Calculated properties

## ordered Mg₀.₅Zn₀.₅Te (R3m)
r²SCAN and r²SCAN+rVV10 results
remark: signs depend on the cell's orientation
linear electrooptic coefficient r33 (ionic term): -0.06 pm/V
linear electrooptic coefficient r22 (ionic term): -0.03 pm/V
linear electrooptic coefficient r13 (ionic term): 0.18 pm/V
linear electrooptic coefficient r51 (ionic term): -0.09 pm/V

## YAlSe₃ (Ama2)
r²SCAN and r²SCAN+rVV10 results
remark: signs depend on the cell's orientation
linear electrooptic coefficient r33 (ionic term): 1.40 pm/V
linear electrooptic coefficient r23 (ionic term): -1.46 pm/V
linear electrooptic coefficient r51 (ionic term): 0.23 pm/V
linear electrooptic coefficient r13 (ionic term): 0.34 pm/V
linear electrooptic coefficient r42 (ionic term): -0.29 pm/V

## Zr3O3N2 (Cmc21)
r2SCAN meta-GGA results
remark: signs depend on the cell's orientation
linear electrooptic coefficient r13 (ionic term): 3.52 pm/V
linear electrooptic coefficient r51 (ionic term): 1.76 pm/V
linear electrooptic coefficient r33 (ionic term): 0.04 pm/V
linear electrooptic coefficient r42 (ionic term): 0.82 pm/V
linear electrooptic coefficient r23 (ionic term): -0.15 pm/V

## Mg₂HgS₃ (Fdd2)
r2SCAN meta-GGA results
remark: signs depend on the cell's orientation
linear electrooptic coefficient r13 (ionic term): -3.44 pm/V
linear electrooptic coefficient r23 (ionic term): 2.71 pm/V
linear electrooptic coefficient r51 (ionic term): -1.84 pm/V
linear electrooptic coefficient r42 (ionic term): 1.74 pm/V
linear electrooptic coefficient r33 (ionic term): -0.04 pm/V

## Li2CdSnS4 (Pmn21)
r2SCAN meta-GGA results
remark: signs depend on the cell's orientation
linear electrooptic coefficient r33 (ionic term): 0.12 pm/V
linear electrooptic coefficient r23 (ionic term): -0.48 pm/V
linear electrooptic coefficient r51 (ionic term): -0.46 pm/V
linear electrooptic coefficient r42 (ionic term): 0.15 pm/V
linear electrooptic coefficient r13 (ionic term): 0.05 pm/V

## Ba2Cu2SeSF2 (P4mm)
r2SCAN meta-GGA results
remark: signs depend on the cell's orientation
linear electrooptic coefficient r51 (ionic term): 0.94 pm/V
linear electrooptic coefficient r13 (ionic term): -0.43 pm/V
linear electrooptic coefficient r33 (ionic term): 0.28 pm/V

## Rb2LiVO4 (Cmc21)
r2SCAN meta-GGA results
remark: signs depend on the cell's orientation
linear electrooptic coefficient r51 (ionic term): -1.68 pm/V
linear electrooptic coefficient r13 (ionic term): -1.27 pm/V
linear electrooptic coefficient r33 (ionic term): 1.39 pm/V
linear electrooptic coefficient r23 (ionic term): 0.38 pm/V
linear electrooptic coefficient r42 (ionic term): 0.25 pm/V

## ZnBeSe₂ (Pna2₁)
r2SCAN meta-GGA results
remark: signs depend on the cell's orientation
linear electrooptic coefficient r33 (ionic term): -0.34 pm/V
linear electrooptic coefficient r23 (ionic term): -0.05 pm/V
linear electrooptic coefficient r42 (ionic term): 0.05 pm/V
linear electrooptic coefficient r51 (ionic term): 0.00 pm/V
linear electrooptic coefficient r13 (ionic term): 0.12 pm/V